Simulation summary

MgPtSi (space group No. 62); r²SCAN; density of states at the Fermi level with spin-orbit coupling: 0.27 per eV per atom; atomisation energy per atom including spin-orbit effects: 4.59 eV/atom
Sr3LaBi4Cu2O12 (space group No. 1); r²SCAN+U+rVV10; density of states at the Fermi level with spin-orbit coupling: 0.10 per eV per atom
La3RhIn3Sn2 (space group No. 189); r²SCAN; density of states at the Fermi level with spin-orbit coupling: 0.39 per eV per atom
PtZn2 (space group No. 63); r²SCAN; density of states at the Fermi level with spin-orbit coupling: 0.22 per eV per atom; atomisation energy per atom including spin-orbit effects: 3.17 eV/atom
RbKPb2Bi2 (space group Imm2); r²SCAN+rVV10; density of states at the Fermi level with spin-orbit coupling: 0.19 per eV per atom
TiNi4Pt7 (space group No. 2); r²SCAN; density of states at the Fermi level with spin-orbit coupling: 0.94 per eV per atom; atomisation energy per atom including spin-orbit effects: 5.21 eV/atom
Tl4MgU3Te8 (space group No. 166); r²SCAN+rVV10; density of states at the Fermi level with spin-orbit coupling: 0.21 per eV per atom
TaPd8Au2 (space group No. 12); r²SCAN; density of states at the Fermi level with spin-orbit coupling: 0.33 per eV per atom
Fe2PdPt6 (space group No. 12); r²SCAN; density of states at the Fermi level with spin-orbit coupling: 0.75 per eV per atom
Sc2HfRu3Ge3 (space group No. 38); r²SCAN; density of states at the Fermi level with spin-orbit coupling: 0.37 per eV per atom
Pt2AuIn2 (space group P4/mbm); r²SCAN; density of states at the Fermi level with spin-orbit coupling: 0.34 per eV per atom
Y2IrAg (space group No. 123); r²SCAN; density of states at the Fermi level with spin-orbit coupling: 0.61 per eV per atom
HfTaTc2 (space group Fm-3m); r²SCAN; density of states at the Fermi level with spin-orbit coupling: 0.76 per eV per atom
Ho3Ir (space group No. 62); r²SCAN; density of states at the Fermi level with spin-orbit coupling: 0.78 per eV per atom
Y2Ta3Si4 (space group P21/c); r²SCAN; density of states at the Fermi level with spin-orbit coupling: 0.40 per eV per atom; atomisation energy per atom including spin-orbit effects: 6.28 eV/atom
SrAu2Ge2 (space group No. 139); r²SCAN; density of states at the Fermi level with spin-orbit coupling: 0.30 per eV per atom
La6SbAs5 (space group No. 12); r²SCAN+rVV10; density of states at the Fermi level with spin-orbit coupling: 0.04 per eV per atom
γ-Au5Zn8 (space group No. 217); r²SCAN; density of states at the Fermi level with spin-orbit coupling: 0.13 per eV per atom
SrPtSb (space group No. 194); r²SCAN+rVV10; density of states at the Fermi level with spin-orbit coupling: 0.55 per eV per atom
SrPd6Bi4 (space group No. 187); r²SCAN; density of states at the Fermi level with spin-orbit coupling: 0.49 per eV per atom
Rh4InSn6 (space group No. 121); r²SCAN; density of states at the Fermi level with spin-orbit coupling: 0.37 per eV per atom
Sr3Ru4Sn4 (space group No. 217); r²SCAN; density of states at the Fermi level with spin-orbit coupling: 0.66 per eV per atom
Ti2MnPdSb2 (space group No. 160); r²SCAN; density of states at the Fermi level with spin-orbit coupling: 0.36 per eV per atom
CeReB4 (space group No. 55); r²SCAN; density of states at the Fermi level with spin-orbit coupling: 0.33 per eV per atom